GFN1-xTB (tight binding) run on Nb3SnSe5S3, two-dimensional structure (remark: doubtful: the cell and its end members may not have kept one structure) finished: alloy formation energy referenced to the corresponding Nb3SnS8 and Nb3SnSe8 sheets = -2.703 meV/atom
GGA-PBEsol run on Nb3SnSe2S6, sheet (remark: doubtful: the cell and its end members may not have kept one structure) finished: alloy formation energy referenced to the corresponding Nb3SnS8 and Nb3SnSe8 sheets = -4.619 meV/atom